Calculated properties

r2SCAN predicts that SrAgVO4 (P21/m) (remark: has imaginary modes; without LO-TO splitting) has a highest-frequency Γ mode without LO–TO splitting of 866 cm^-1.
r2SCAN gives CaAs2O6 (P-31m) (remark: without LO-TO splitting) a highest-frequency Γ mode without LO–TO splitting of 758 cm^-1.
r2SCAN gives LaYCu2O2S2 (P4mm) (remark: without LO-TO splitting) a highest-frequency Γ mode without LO–TO splitting of 504 cm^-1.
r2SCAN+rVV10 predicts that Ba8Bi4H2O (I4/mmm) (remark: has imaginary modes; without LO-TO splitting) has a highest-frequency Γ mode without LO–TO splitting of 851 cm^-1.
r2SCAN+rVV10 predicts that AgHg2AlSe4 (I-42m) (remark: without LO-TO splitting) has a highest-frequency Γ mode without LO–TO splitting of 349 cm^-1.
r2SCAN+U gives olivine cobalt(III) phosphate (remark: without LO-TO splitting) a highest-frequency Γ mode without LO–TO splitting of 1169 cm^-1.
r2SCAN gives dysprosium ruthenate (Dy2Ru2O7) (Fd-3m) (remark: without LO-TO splitting) a highest-frequency Γ mode without LO–TO splitting of 699 cm^-1.
r2SCAN gives ordered Ba0.5Sr0.5HfO3 (I-42m) (remark: has imaginary modes; without LO-TO splitting) a highest-frequency Γ mode without LO–TO splitting of 818 cm^-1.